Calculated properties

1. β-gallium oxide, Li$_{i}$ diffusion, path: the lowest for long-range travel along one line, charge +1: HSE06 (remark: not checked against measurements) lowest principal value of the elastic dipole difference, saddle point minus orientation-averaged ground state (positive = expansive) -1.1 eV, second-largest eigenvalue of the migration dipole tensor P$_{sad}$ − ⟨P$_{gs}$⟩, ground state averaged over its orientations, positive sign for dilation -0.7 eV, max. principal value of the migration dipole tensor, transition state minus orientational average of the ground state (> 0 for expansion) 4.1 eV
2. beta-Si3N4 (P63/m), P migration by the interstitial mechanism, path: the lowest for long-range travel along one line, charge +1: r2SCAN (remark: a rival form or path lies close; not checked against measurements) lowest principal value of the elastic dipole difference, saddle point minus orientation-averaged ground state (positive = expansive) -3.3 eV, second-largest eigenvalue of the migration dipole tensor P$_{sad}$ − ⟨P$_{gs}$⟩, ground state averaged over its orientations, positive sign for dilation -2.2 eV, max. principal value of the migration dipole tensor, transition state minus orientational average of the ground state (> 0 for expansion) 4.3 eV
3. bcc molybdenum, vacancy-mediated tin diffusion on the molybdenum sublattice, path: the lowest for long-range travel: RPBE (remark: the same calculation in PBEsol missed its lab check) lowest principal value of the elastic dipole difference, saddle point minus orientation-averaged ground state (positive = expansive) -2.6 eV, second-largest eigenvalue of the migration dipole tensor P$_{sad}$ − ⟨P$_{gs}$⟩, ground state averaged over its orientations, positive sign for dilation 1.0 eV, max. principal value of the migration dipole tensor, transition state minus orientational average of the ground state (> 0 for expansion) 4.0 eV
4. wurtzite ZnO (P63mc), Ti migration by the vacancy mechanism, path: the lowest for long-range travel within one plane, on Zn's site, paired with a vacancy of Zn, charge 0: PBEsol (remark: a rival form or path lies close; not checked against measurements) lowest principal value of the elastic dipole difference, saddle point minus orientation-averaged ground state (positive = expansive) -15.5 eV, second-largest eigenvalue of the migration dipole tensor P$_{sad}$ − ⟨P$_{gs}$⟩, ground state averaged over its orientations, positive sign for dilation -5.3 eV, max. principal value of the migration dipole tensor, transition state minus orientational average of the ground state (> 0 for expansion) -4.0 eV
5. cubic yttrium oxide (Ia-3), vacancy-mediated chlorine diffusion on the oxygen sublattice, path: the lowest for long-range travel, charge +3: HSE06 (remark: a rival form or path lies close; not checked against measurements) lowest principal value of the elastic dipole difference, saddle point minus orientation-averaged ground state (positive = expansive) -0.6 eV, second-largest eigenvalue of the migration dipole tensor P$_{sad}$ − ⟨P$_{gs}$⟩, ground state averaged over its orientations, positive sign for dilation 3.6 eV, max. principal value of the migration dipole tensor, transition state minus orientational average of the ground state (> 0 for expansion) 13.3 eV
6. cubic boron arsenide, Na$_{i}$ diffusion, path: the lowest for long-range travel, charge +1: r2SCAN (remark: not checked against measurements) lowest principal value of the elastic dipole difference, saddle point minus orientation-averaged ground state (positive = expansive) -9.2 eV, second-largest eigenvalue of the migration dipole tensor P$_{sad}$ − ⟨P$_{gs}$⟩, ground state averaged over its orientations, positive sign for dilation 9.1 eV, max. principal value of the migration dipole tensor, transition state minus orientational average of the ground state (> 0 for expansion) 9.1 eV
7. zincblende gallium arsenide (F-43m), vacancy-mediated germanium diffusion on the gallium sublattice, path: the lowest for long-range travel, charge -2: PBEsol (remark: the same calculation in r2SCAN missed its lab check) lowest principal value of the elastic dipole difference, saddle point minus orientation-averaged ground state (positive = expansive) -8.8 eV, second-largest eigenvalue of the migration dipole tensor P$_{sad}$ − ⟨P$_{gs}$⟩, ground state averaged over its orientations, positive sign for dilation 3.4 eV, max. principal value of the migration dipole tensor, transition state minus orientational average of the ground state (> 0 for expansion) 7.6 eV
8. HZO (Pc), Ta$_{i}$ diffusion, an ordered alloy, path: the lowest for long-range travel along one line, charge +2: r2SCAN (remark: a rival form or path lies close; the supercell may bias an open shell's anisotropy; not checked against measurements) lowest principal value of the elastic dipole difference, saddle point minus orientation-averaged ground state (positive = expansive) -6.6 eV, second-largest eigenvalue of the migration dipole tensor P$_{sad}$ − ⟨P$_{gs}$⟩, ground state averaged over its orientations, positive sign for dilation 0.8 eV, max. principal value of the migration dipole tensor, transition state minus orientational average of the ground state (> 0 for expansion) 20.3 eV
9. α-Al2O3 (R-3c), Pd migration by the interstitial mechanism, path: the lowest for long-range travel within one plane, charge 0: PBEsol (remark: not checked against measurements) lowest principal value of the elastic dipole difference, saddle point minus orientation-averaged ground state (positive = expansive) -0.4 eV, second-largest eigenvalue of the migration dipole tensor P$_{sad}$ − ⟨P$_{gs}$⟩, ground state averaged over its orientations, positive sign for dilation 7.1 eV, max. principal value of the migration dipole tensor, transition state minus orientational average of the ground state (> 0 for expansion) 13.6 eV
10. 3C-silicon carbide (F-43m), Mg$_{i}$ diffusion, path: the lowest for long-range travel, charge +2: r2SCAN (remark: not checked against measurements) lowest principal value of the elastic dipole difference, saddle point minus orientation-averaged ground state (positive = expansive) -11.3 eV, second-largest eigenvalue of the migration dipole tensor P$_{sad}$ − ⟨P$_{gs}$⟩, ground state averaged over its orientations, positive sign for dilation 9.1 eV, max. principal value of the migration dipole tensor, transition state minus orientational average of the ground state (> 0 for expansion) 9.1 eV
11. wurtzite aluminum nitride, vacancy-mediated indium diffusion on the aluminum sublattice, path: the lowest for long-range travel within one plane, charge -3: PBEsol (remark: a rival form or path lies close; not checked against measurements) lowest principal value of the elastic dipole difference, saddle point minus orientation-averaged ground state (positive = expansive) -13.9 eV, second-largest eigenvalue of the migration dipole tensor P$_{sad}$ − ⟨P$_{gs}$⟩, ground state averaged over its orientations, positive sign for dilation 0.8 eV, max. principal value of the migration dipole tensor, transition state minus orientational average of the ground state (> 0 for expansion) 5.7 eV
12. zinc-blende AlAs (F-43m), B migration by the interstitial mechanism, path: the lowest for long-range travel, charge +1: HSE06 (remark: a rival form or path lies close; not checked against measurements) lowest principal value of the elastic dipole difference, saddle point minus orientation-averaged ground state (positive = expansive) -5.6 eV, second-largest eigenvalue of the migration dipole tensor P$_{sad}$ − ⟨P$_{gs}$⟩, ground state averaged over its orientations, positive sign for dilation -4.5 eV, max. principal value of the migration dipole tensor, transition state minus orientational average of the ground state (> 0 for expansion) -3.9 eV